Calculated properties

LDA run on W₃Ni₂N [P4₁32], phosphorus substituting for nitrogen, 1 out of 4 finished: D(E) averaged from about 0.4 eV below to about 0.4 eV above EF = 0.614 states/eV per atom
GGA-PBEsol run on ScPS₄, tin substituting for scandium in a sheet, 1 out of 6 finished: computed widest DOS gap near the Fermi level EF = 1.002 eV, computed HOMO-LUMO gap = 0.080 eV
rVV10 run on HfZr3Se8 [R-3m], sheet, 2 layers finished: EA = 5.3 eV
HSE run on TaGaOCl₄, atomically thin sheet finished: computed widest DOS gap near the Fermi level EF = 2.947 eV, computed HOMO-LUMO gap = 2.947 eV
BEEF-vdW run on Ti₈FeCo₃In₄ [P1] (remark: doubtful: it includes the strain energy of another functional's geometry) finished: mixing energy relative to Ti₂CoIn and Ti₂FeIn in the C2/m structure = 2.390 meV/atom
r²SCAN+D3(BJ)-ATM+SOC run on HfZrSe₂Te₂ [P3m1], indium substituting for zirconium (site 1 of 2), 1 out of 6 (remark: doubtful: it includes the strain energy of another functional's geometry) finished: energy of substitution = 3.1 eV
r²SCAN run on LaRh₂PtB [P2/m], yttrium substituting for lanthanum, 1 out of 6 finished: energy of substitution = -0.5 eV
r²SCAN+D4 run on AlB2N3 [Pm] finished: computed widest DOS gap near the Fermi level EF = 3.828 eV, computed HOMO-LUMO gap = 3.828 eV
HISS run on CsLaTe₂ [R3m], (112̄0) face, 9.3 Å slab finished: computed VBM–CBM gap = 2.7 eV
HISS run on HfGe₂BiO₈, (100) slab, ≈10 Å thick, O → Se substitution at the outermost O sites finished: computed VBM–CBM gap = 0.0 eV
TM run on Ba₃ScZr₂O₉ [P3̄m1], strontium substituting for barium (site 2 of 2), 1 out of 6 finished: D(E) averaged from about 0.4 eV below to about 0.4 eV above EF = 0.623 states/eV per atom
PBEsol+D3(BJ) run on Al₃GaGe₄Se₄ [Pm] finished: reciprocal of the direction-averaged inverse hole effective mass = 0.170 m₀